First-principles data

Within r2SCAN on HSE06 geometries, aluminum-site lanthanum next to copper in an interstitial position in sapphire (Al2O3) (charge 0, spin 1/2, about C1 symmetry, nucleus: Cu with 3 O at 1.95 to 2.00 Å and 1 Al at 2.17 Å, part of the defect and with the most spin) (remark: not checked against measurements; this charge is never the stable one) is found to have an e²Qq/h for ⁶³Cu of 13.7 MHz. Hafnium-site copper in HfSiO4 (No. 141) (charge -2, spin 1/2, about C2v symmetry, nucleus: Cu with 4 O at 2.06 to 2.11 Å, part of the defect and with the most spin) was studied in PBEsol on HSE06 geometries (remark: not checked against measurements), where its e²Qq/h for ⁶³Cu equals 110 MHz. Within HSE06, boron-site copper in c-BN (charge -1, spin 1/2, about Cs symmetry, nucleus: Cu with 4 N at 1.81 to 1.82 Å, part of the defect and with the most spin) (remark: not checked against measurements) is found to have an e²Qq/h for ⁶³Cu of 77.1 MHz and an asymmetry parameter η of 0.05. Silicon-site magnesium next to copper in an interstitial position in α-quartz SiO2 (No. 154) (charge +2, spin 3/2, about C1 symmetry, nucleus: Cu with 3 O at 1.85 to 1.94 Å, part of the defect, 3.95 Å from the atom with the most spin) was studied in r2SCAN on HSE06 geometries (remark: not checked against measurements), where its e²Qq/h for ⁶³Cu equals 66.2 MHz.